DFT (r2SCAN) gives Sc6As2SeS3 [No. 5] a formation energy per atom of -1.94 eV atom⁻¹.